Computed values

crystal  symmetry  method  electronic density of states at the Fermi level N(EF) [per eV per atom]
Co2AlB2  Cmmm  r2SCAN  0.36
Au6 Ca1 Ge2  P4/mmm, tetragonal  r2SCAN  0.29
Ag2 Mg1 Sb1  P4/mmm, tetragonal  r2SCAN  0.22
TcRu  P-6m2  r2SCAN  0.83
Ba5ScS6  C2/m  r2SCAN+rVV10  0.23
Bi1 Ga3 In3  R-3, rhombohedral  r2SCAN  0.42
La8 Ru2 Zn1  C2/m, monoclinic  r2SCAN  0.97
CaCuAl3  Pnma  r2SCAN  0.27
MnAuZn3  Cmcm  r2SCAN  0.34
NiPtAu2  P4mm  r2SCAN  0.70
Y2Ni4GeAs3  P-4m2  r2SCAN  0.45
Al1 Si2 Tm2  Immm, orthorhombic  r2SCAN  0.46
B1 Pd4 Sr1  Pnma, orthorhombic  r2SCAN  0.27
LaYS2  P4/mmm  r2SCAN  0.54
Ag2 In5  I4/mmm, tetragonal  r2SCAN  0.38
Ni1 Sn6 Y2  Cmmm, orthorhombic  r2SCAN  0.32
Ag2 Mg3 Sc4  C2/m, monoclinic  r2SCAN  0.69
Eu2AlTiO6  P21/c  r2SCAN  1.00
Ca1 Ir2 Ta1 Zr1  I-4m2, tetragonal  r2SCAN  0.54
Ag2 Ca1  Imma, orthorhombic  r2SCAN  0.36
C2 N1 O3 Ti6  C2/m, monoclinic  r2SCAN  0.43
La2 Pd1 Sn4  Amm2, orthorhombic  r2SCAN  0.39
NbO2 (niobium dioxide)  C2, monoclinic  r2SCAN  0.12
Au1 Ca1 Ge1  Pnma, orthorhombic  r2SCAN  0.24